First-principles data

Calculations on the (100) face of orthorhombic AuK3Ge4 in Pmmn, No. 59 (6.6 Å film) with PBEsol yield a valence band maximum below the vacuum level of 2.87 eV.
Calculations on a sheet of Bi2Sb2SeTeS4 with r2SCAN+D3(BJ) (remark: doubtful) yield a valence band maximum below the vacuum level of 5.64 eV.
Calculations on a (11-20) film of gallium antimonide (GaSb) (about 8 Å thick, with As for the outermost Sb) with LDA yield a valence band maximum below the vacuum level of 5.24 eV.
With PBE, we obtain for a sheet of In4TeSe2S (remark: doubtful) a valence band maximum below the vacuum level of 5.90 eV.
Calculations on the (11-20) face of rhombohedral GaCuSTe in R3m, No. 160 (7.9 Å film) with PBE+D3(BJ) yield a valence band maximum below the vacuum level of 4.79 eV.
With PBE, we obtain for the (010) surface of MgZn3O4 in Amm2 (7.9 Å film) a valence band maximum below the vacuum level of 5.87 eV.
With r²SCAN, we obtain for the (11-20) surface of Pb2SSe in R-3m (8.6 Å film) a valence band maximum below the vacuum level of 4.87 eV.
With HSE06@PBE, we obtain for the (100) face of orthorhombic RbCsO2 in Imm2, No. 44 (10.5 Å film) a valence band maximum below the vacuum level of 3.30 eV.
Experiment gives SiO2 (amorphous) an ionisation energy of 9.4 eV. Calculations on the (0001) face of α-quartz silicon dioxide (10.9 Å film) with PBEsol yield a valence band maximum below the vacuum level of 8.38 eV.
With LDA, we obtain for the (001) face of rutile magnesium fluoride (7.7 Å film) a valence band maximum below the vacuum level of 7.89 eV.
Calculations on the (010) face of monoclinic yttrium scandate (YScO3) in P2_1/m, No. 11 (5.6 Å film) with HSE06 yield a valence band maximum below the vacuum level of 5.36 eV.
With r²SCAN, we obtain for the (100) face of orthorhombic PdK2As2 in Cmcm, No. 63 (6.6 Å film) a valence band maximum below the vacuum level of 1.81 eV.
Calculations on a (0001) film of aluminum oxide (Al2O3) (about 9 Å thick, with Sc for the outermost Al) with PBEsol yield a valence band maximum below the vacuum level of 2.92 eV.
With LDA, we obtain for the (001) face of tetragonal HfBa2O4 in I4/mmm, No. 139 (13.6 Å film) a valence band maximum below the vacuum level of 3.43 eV.
Calculations on a (10-10) film of InGaAlAs3 (about 7 Å thick (on the ordered crystal's own axes), with P for the outermost As) with HSE03 yield a valence band maximum below the vacuum level of 5.61 eV.
Calculations on the (001) face of orthorhombic hafnia (HfO2) in Pbca, No. 61 (15.1 Å film) with HSE06@PBE yield a valence band maximum below the vacuum level of 8.38 eV.
Calculations on a sheet of Sn3H with r²SCAN yield a valence band maximum below the vacuum level of 4.61 eV.
Calculations on a sheet of GeBiSbTeSe3 with PBE (remark: doubtful) yield a valence band maximum below the vacuum level of 5.64 eV.
Experiment gives LiI (Fm-3m) an ionisation energy of 7.3 eV (photoemission threshold). Calculations on the (110) face of rocksalt lithium iodide (10.5 Å film) with LDA yield a valence band maximum below the vacuum level of 5.86 eV.
With PW91, we obtain for the (11-20) face of hexagonal SnGe in P6_3mc, No. 186 (6.5 Å film, hydrogen-capped) a valence band maximum below the vacuum level of 4.99 eV.
With LDA, we obtain for the (11-20) face of trigonal HgCdSSe in P3m1, No. 156 (8.4 Å film) a valence band maximum below the vacuum level of 5.87 eV.
Calculations on the (100) surface of K2CdSiSe4 in I-4 (7.5 Å film) with PBE yield a valence band maximum below the vacuum level of 5.20 eV.
With HSE06, we obtain for the (100) face of scrutinyite (lead(IV) oxide) (7.6 Å film) a valence band maximum below the vacuum level of 8.63 eV.
Calculations on the (11-20) face of trigonal Li3Na3Sb2 in P3m1, No. 156 (12.7 Å film) with PBE yield a valence band maximum below the vacuum level of 3.56 eV.